DFT results

ZnSr2N2O8 (space group C2/m, no. 12) / AM05 (remark: doubtful: it includes the strain energy of another functional's geometry) / formation energy from the elements: -1.36 eV atom⁻¹
SnCuAg2Se4 (space group I-4, no. 82) / HSE (remark: doubtful: it includes the strain energy of another functional's geometry) / formation energy from the elements: -0.27 eV atom⁻¹